First-principles data

compound; case; method; remark; result
Li + C system (two neutral atoms in free space); lowest electronic state identified; scalar-relativistic r²SCAN; -; "HOMO eigenvalue at an interatomic distance of 0.05 Å -10.74 eV; HOMO eigenvalue at an interatomic distance of 0.07 Å -10.53 eV; HOMO eigenvalue at an interatomic distance of 0.1 Å -10.06 eV; HOMO eigenvalue at an interatomic distance of 0.125 Å -9.67 eV; HOMO eigenvalue at an interatomic distance of 0.15 Å -9.35 eV; HOMO eigenvalue at an interatomic distance of 0.2 Å -8.99 eV"
amorphous SiO2 surface bearing 4.1 Si-CH3 groups per square nanometer; etch step (*O)2Si(CH3)2 + HCl(g) → (*O)SiCl(CH3)2 + *OH (HCl breaking the Si-O back bond), reacting Si: initial d(Si-O) = 1.64, 1.65 Å, d(Si-C) = 1.84, 1.85 Å, 1.65 Å bond broken, 1.45 nm² supercell; RPBE//r²SCAN+rVV10; "not checked against measurements; may include the release of crowding strain; one patch of a glass that a learned potential made; one site of one small amorphous model"; ΔE (separated reactants → product) 0.81 eV
gaseous MoI3; name: molybdenum triiodide; B2GP-PLYP-D3(BJ)//ωB97X-D3(BJ); "not checked against measurements; spin-contaminated"; IP_vert 7.92 eV
amorphous InGaZnO4 of low density (5.53 g/cm³); "In atom (bonded to 4 O; 3.78 Å from the defect) at interstitial H (charge -1; as a hydroxyl; nearest metals Zn at 2.5 Å, Zn at 2.5 Å, Zn at 2.7 Å, Zn at 3.2 Å and Zn at 3.6 Å)"; LAK on r²SCAN geometries; "such values missed their lab check, which had only other elements; a learned potential made the glass; it may ionize in a larger cell; metals trap two of the electrons, and in HSE06 such forms are almost never as stable as charge +1; includes a lasting rearrangement of the glass"; ¹¹⁵In NMR quadrupolar coupling parameter C_Q -195 MHz
Si2N2O/Si(001); mean line of the regular O atoms inside the amorphous Si2N2O in a stack; HSE06 ΔSCF; one small model of the interface; O 1s BE (vs. Si VBM, calibrated to one measured peak) 531.49 eV
tetragonal P42/nmc HfO2 with Y and Ta substituting 12.5% and 12.5% of the cations, respectively; σ = 0, single SQS configuration, Hf24Y4Ta4O64; LDA; "the same calculation in r2SCAN+rVV10 missed its lab check; the tetragonal cell is distorted, and is tetragonal only on average; functionals disagree widely"; "direction-averaged clamped-strain static permittivity 34.6; minimum principal static dielectric constant (clamped, constant strain) 26.8; intermediate principal clamped static permittivity ε^S 38.0; highest principal static k value at fixed strain 38.9"
aqueous cleavage of the Hf-O bond of Hf(OH)3-OY(OH)2(H2O) (a cluster model of doped or mixed HfO2) by acid hydrolysis with H3O⁺; 1 M etchant, +3 explicit H2O, hydrolytic cleavage; ωB97M-V/SMD//B3LYP-D4; "this method missed its lab check; a structure keeps a stray imaginary mode; includes the metal's uptake of water; the metal may hold too few waters; forms with a further bridge, which can be much lower, were left out"; E_el(product complex) − E_el(separated reactants) -191.4 kJ/mol
clean Au(111); ordered monolayer of the carboxylic acid C19H38O2 (R-COOH → RCOO* + ½ H2, R = octadecyl), coverage 5.49 molecules nm⁻², 2 per surface cell; r²SCAN+rVV10 on rev-vdW-DF2 geometries; "not checked against measurements; without the herringbone reconstruction"; "reaction energy per molecule relative to the uncoated surface and gas-phase molecules (negative = favorable) -1.41 eV; Φ_bare 5.28 eV"